Computed values

Cd5S2SeTe2 (R3m), -1.5% uniaxial strain along [0001] by HSE06 hybrid DFT => calculated band gap 0.92 eV
Ga₃PSb₂ (Imm2) by HSEsol => calculated band gap 0.83 eV